{"compound": "La2InGa", "space_group": "No. 123", "method": "GGA-PBEsol", "lowest optical phonon at the zone centre (negative if imaginary) [cm⁻¹]": 76.28}
{"compound": "Ta2O5", "space_group": "No. 65", "system": "neutral native oxygen interstitial (O_i), 28-atom simulation cell, Ta-rich chemical potentials", "method": "GGA-PBEsol", "formation energy [eV]": 4.55}
{"compound": "Au3AgCu2", "space_group": "P4/mmm", "system": "(110) surface, 8.0 Å film", "method": "r²SCAN", "remark": "doubtful", "density of states within about 0.2 eV of the Fermi level [states/eV per atom]": 0.340}
{"compound": "YSc2GaN4", "space_group": "R3m", "system": "neutral Y-on-Sc antisite (site 3 of 4), 48-atom cell", "method": "r2SCAN0", "calculated widest gap near the Fermi level [eV]": 2.208, "calculated gap between filled and empty levels [eV]": 2.208}
{"compound": "V6PtGa", "space_group": "No. 200", "system": "tin dopant on a gallium site (Sn_Ga), substituted fraction x = 1/4", "method": "r2SCAN+SOC", "substitution energy [eV]": 0.88}
{"compound": "CdZn3S3Te", "space_group": "Cm", "method": "PET-MAD-S 1.6+D3(BJ) (machine-learned potential)", "remark": "without LO-TO splitting", "highest zone-center phonon frequency [cm-1]": 310}
{"compound": "ZrPd5Ga", "space_group": "No. 123", "system": "neutral palladium antisite on the gallium site (PdGa), calculated in a cell of 28 atoms", "method": "optPBE-vdW", "density of states within about 0.4 eV of the Fermi level [states/eV per atom]": 0.466}
{"compound": "MgZrRhZn", "space_group": "No. 216", "method": "r²SCAN", "formation energy [eV/atom]": -0.51}
{"compound": "SrCaSe4", "space_group": "No. 125", "method": "GGA-PBEsol", "bulk modulus [GPa]": 50}
{"compound": "SnGe5SSe5", "space_group": "No. 6", "method": "HSEsol", "calculated band gap [eV]": 0.40}
{"compound": "PdAg2", "space_group": "I4/mmm", "system": "(001) surface, 5.9 Å film", "method": "GGA-PBEsol", "surface energy [J/m2]": 1.15}
{"compound": "Hf4ZrS4Se6", "system": "antimony dopant on a selenium site (SbSe) (site 4 of 6) in a sheet, with 16.7% antimony", "method": "r2SCAN+rVV10", "remark": "doubtful", "net spin moment of the cell [μB]": 0.254, "largest spin moment on one atom [μB]": 0.073}